r²SCAN+rVV10 with HSE06 band edges predicts that V_Te in AlYSr2Te5 (Cmc21) (4a site, fractional coordinates 0, 0.5, 0.42, growth limit where the defect forms most readily) (remark: further charges may be stable) has a formation energy with Fermi level at valence band top (charge +2) of 0.04 eV, a formation energy with Fermi level at valence band top (charge +1) of 0.80 eV and a formation energy with Fermi level at valence band top (charge 0) of 1.54 eV.

r²SCAN+rVV10 with HSE06 band edges predicts that Li_Zn in ZnCd2MgTe4 (I-4) (at the allowed chemical potentials that minimize its formation energy) has a formation energy with Fermi level at valence band top (charge +1) of 1.36 eV, a formation energy with Fermi level at valence band top (charge 0) of 1.10 eV and a formation energy with Fermi level at valence band top (charge -1) of 1.20 eV.